Calculated properties

crystal & space group & system & method & remark & result \\
\hline
Rb₂LiSbCl₆ & #225 & - & DFT-HSE06 & - & computed smallest direct gap 4.183 eV \\
Mg₂ZrO₄ & #74 & - & SCAN0 & - & computed smallest direct gap 6.634 eV \\
Ga₂AlP₃ & #119 & pressure: 3 GPa & PBEsol+D3(BJ) & - & computed smallest direct gap 1.635 eV \\
GeS₂ & #43 & -1.6% [010] uniaxial strain & DFT-HSE06 & - & computed smallest direct gap 3.554 eV; energy relative to the unstrained cell 1.269 meV/atom; uniaxial stress, positive in tension -0.871 GPa \\
KIF₂ & #194 & +3% (101̄0) biaxial strain, out-of-plane dimension fixed & LDA+SOC & - & computed smallest direct gap 0.974 eV \\
CsLi₂AsBr₆ & #148 & - & SCAN0 & - & computed smallest direct gap 4.848 eV \\
SO₂ & #1 & - & HSE06+D3 & - & computed smallest direct gap 4.995 eV \\
GeSb₂Se₄ & #166 & pressure: 1.5 GPa & DFT (LDA) & doubtful: the k-points may have missed a band edge, or a crossing of bands & computed smallest direct gap 0.377 eV \\